r2SCAN meta-GGA gives Ca$_2$Pd$_6$Sn in P-3m1, trigonal a colour CIELAB (L*) of 79, a colour CIELAB (a*) of 2, a colour CIELAB (b*) of 2 and a colour CIELAB (C*) of 3. r2SCAN+rVV10 gives KSnVTe$_4$ in Pm, monoclinic a mean electron mass of 1.70 electron masses. r2SCAN+rVV10 predicts that antimony-121 Mössbauer spectra of ordered Rb$_{0.5}$Li$_{0.5}$SbSe$_2$ in Cmcm, orthorhombic has an isomer shift against InSb (Sb) of -7.47 mm/s, a quadrupole coupling (Sb) of -0.68 mm/s, a field gradient Vzz (Sb) of 1.54 ×10²¹ V/m² and a field gradient's asymmetry (Sb) of 0.78. r2SCAN meta-GGA gives SrNiIn$_3$ in I4mm, tetragonal a wavelength (dip in reflectance) of 530 nm and a reflectance (dip in reflectance) of 48 %. r2SCAN meta-GGA gives Ca$_6$RuN$_5$ in Cmcm, orthorhombic a largest spin moment within a sphere of 0.43 μB. r2SCAN+rVV10 predicts that SrPtBi2 in Cmmm has a states at the Fermi level per eV per atom of its element (Sr 4d) of 0.096, a states at the Fermi level per eV per atom of its element (Pt 5d) of 0.069, a states at the Fermi level per eV per atom of its element (Bi 6s) of 0.024 and a states at the Fermi level per eV per atom of its element (Bi 6p) of 0.19. HSE06 hybrid DFT gives Ca$_4$Ta$_2$O$_9$ in Pbcn, orthorhombic a computed band gap of 6.3 eV. r2SCAN meta-GGA gives Zr$_4$GaC$_2$As in P-6m2, hexagonal a mean Bader charge (Zr) of 1.73 e, a mean Bader charge (Ga) of -1.13 e, a mean Bader charge (C) of -2.18 e and a mean Bader charge (As) of -1.41 e. r2SCAN+rVV10 gives α-lead tin tetrafluoride a field gradient Vzz (Pb) of 1.89 ×10²¹ V/m², a field gradient's asymmetry (Pb) of 0.00, a field gradient Vzz (Sn) of -24.8 ×10²¹ V/m² and a field gradient's asymmetry (Sn) of 0.00. r2SCAN meta-GGA predicts that LaScMg₂Ag₄ in R-3m has a colour CIELAB (L*) of 81, a colour CIELAB (a*) of -3, a colour CIELAB (b*) of 6 and a colour CIELAB (C*) of 7. r2SCAN meta-GGA gives SrNiIn$_2$ in Cmcm, orthorhombic an absorption of a small sphere in water (400 to 700 nm) of 29 μm²/μm³ and an absorption of a small sphere in water (700 to 1350 nm) of 5.6 μm²/μm³. r2SCAN meta-GGA gives Cu$_6$GaSn in P-6m2, hexagonal a nearest neighbours (Cu–Cu) of 2.52 Å, a nearest neighbours (Cu–Ga) of 2.63 Å and a nearest neighbours (Cu–Sn) of 2.67 Å. r2SCAN meta-GGA predicts that Sc$_2$Pd$_9$Zn in P4/mmm, tetragonal (remark: metallic, and in good metals electrons carry most of the heat) has a bulk over shear modulus of 3.05, a longitudinal sound speed of 4.81 km/s, a transverse sound speed of 2.30 km/s, a mean sound speed of 2.58 km/s, a Debye temperature of 310 K and a minimum lattice thermal conductivity of 0.85 W/(m K). r2SCAN+rVV10 gives ordered W$_{0.5}$Mo$_{0.5}$TeSe in P3m1, trigonal an electron density of states mass of 1.3 m_e, an effective density of conduction states at 300 K of 3.5e+19 per cm³, a distance to the next conduction band of 0.24 eV, a hole mass of 0.91 m_e, a hole density of states mass of 1.4 m_e and an effective density of valence states at 300 K of 4.3e+19 per cm³. r2SCAN+rVV10 predicts that Sb in Pm-3m has an electrons per atom (filled shells, Sb 5s) of 1.8, a band centre from the Fermi level (filled shells, Sb 5s) of -9.28 eV, an electrons per atom (filled shells, Sb 5p) of 3.2 and a band centre from the Fermi level (filled shells, Sb 5p) of -3.29 eV. r2SCAN meta-GGA predicts that BaCe$_2$MnN$_4$ in Cmcm, orthorhombic has an electron density of states mass of 1.9 m_e, an effective density of conduction states at 300 K of 6.5e+19 per cm³, a distance to the next conduction band of its spin of 0.00 eV, a hole mass of 4.2 m_e, a hole density of states mass of 6.3 m_e and an effective density of valence states at 300 K of 4e+20 per cm³. r2SCAN meta-GGA predicts that Bi$_6$WO$_{12}$ in R-3, rhombohedral has a distance to the next valence band of 0.00 eV. r2SCAN+U+rVV10 gives Cs$_6$ZnFeO$_5$ in Cm, monoclinic an electrons per atom (filled shells, Cs 5p) of 5.9, a band centre from the valence band top (filled shells, Cs 5p) of -8.88 eV, an electrons per atom (filled shells, Zn 3d) of 9.9, a band centre from the valence band top (filled shells, Zn 3d) of -5.63 eV, an electrons per atom (filled shells, Fe 3d) of 6.1 and a band centre from the valence band top (filled shells, Fe 3d) of -3.25 eV. r2SCAN+U gives Na$_2$NpGeO$_6$ in P4$_2$/m, tetragonal a site moments (Np) of 0.85 μB. r2SCAN meta-GGA predicts that CoIr$_3$ in P-6m2, hexagonal has an absorption of a small sphere in water (400 to 700 nm) of 8.6 μm²/μm³ and an absorption of a small sphere in water (700 to 1350 nm) of 2.4 μm²/μm³. r2SCAN meta-GGA predicts that Zr$_4$Fe$_4$Si$_7$ in I4/mmm, tetragonal has a shear modulus of 116 GPa, a Young's modulus of 280 GPa, a Poisson ratio of 0.21, a density of 6.06 g/cm³, a hydrostatic bulk modulus of 158 GPa and a universal anisotropy index of 0.12. r2SCAN meta-GGA predicts that NbSnSb in Fmmm, orthorhombic has a states at the Fermi level of 0.31 per eV per atom. r2SCAN+rVV10 predicts that Tl$_4$Tb$_3$ErS$_8$ in R-3m, rhombohedral has a volume of 26 Å³ per atom. r2SCAN shifted to the HSE06 gap predicts that CaIrO3-type aluminum(III) oxide in Cmcm, orthorhombic has an onset of direct absorption at 1 per μm of 6.56 eV, a computed onset above band gap of 0.06 eV, an onset of direct absorption at 10 per μm of 8.05 eV, a direct absorption at 589 nm of 0.00 per μm and an efficiency of an ideal solar cell 0.5 μm thick by direct absorption of 0.0 %.